First-principles data

Experiment gives LuN (Fm-3m) a band gap of 1.55 eV (rock-salt). We ran r2SCAN0 on NaCl-type LuN and found that its calculated bandgap is 1.8 eV.